DFT results

Within r2SCAN+U, MoBr₃ (molybdenum tribromide) (space group Pm-3m) is found to have a largest atomic moment of 2.30 μB, a magnetisation of 0.00 T and a lead of parallel spins over the best other order of -93 meV per magnetic atom.